Crystal  System  Theory  Remark  Result
Mo(110) (clean surface)  MoCl5 adsorbed on a full inhibitor layer of trimethylamine (bound by NMe3 → C3H8N* + ½ H2; 3.3 per nm²), less one molecule per cell,, 1.54 nm² cell, gas at 10 Pa  transition-state theory on optB88-vdW//r2SCAN+rVV10  not checked against measurements; with estimated vibrations  log10 θ_mol,eq (fractional, non-reactive) at 400 °C 0.0
amorphous SiO2 surface with an OH density of 4.1 nm⁻²  HfCl4 adsorbed on a full inhibitor layer of (3-aminopropyl)triethoxysilane (bound by APTES + H* → SiC7H18NO2* + C2H6O; 1.4 per nm²), 1.45 nm² cell, gas at 10 Pa  transition-state theory on rev-vdW-DF2//r2SCAN+rVV10  not checked against measurements; one patch of a glass that a learned potential made; the slab has a lower form; with estimated vibrations  log10 θ_mol,eq (fractional, non-reactive) at 250 °C -7.7
amorphous Al2O3 surface with an OH density of 7.2 nm⁻²  Mo(CO)6 adsorbed on a full inhibitor layer of butyl(dimethylamino)dimethylsilane (bound by SiMe2(nBu)(NMe2) + H* → SiC6H15* + C2H7N; 2.7 per nm²), 1.11 nm² cell, gas at 10 Pa  transition-state theory on r2SCAN+rVV10  not checked against measurements; one patch of a glass that a learned potential made; the slab has a lower form; with estimated vibrations  log10 θ_mol,eq (fractional, non-reactive) at 250 °C -8.7
Ru(0001) (clean surface)  (1-ethyl-1,4-cyclohexadiene)(ethylbenzene)ruthenium adsorbed on a full inhibitor layer of (dimethylamino)trimethylsilane (bound by SiMe3(NMe2) → SiC5H14N* + ½ H2; 1.9 per nm²), less one molecule per cell,, 1.57 nm² cell, gas at 10 Pa  transition-state theory on r2SCAN+rVV10  not checked against measurements; with estimated vibrations  log10 θ_mol,eq (fractional, non-reactive) at 250 °C 0.0